First-principles data

amorphous TiSi with one Ti atom replaced by Be (mean value over the sites sampled) was studied in RPBE on r2SCAN geometries (remark: not checked against measurements; a learned potential made the glass), where its E_sub with μ_Be and μ_Ti set to the bulk elements equals 1.68 eV.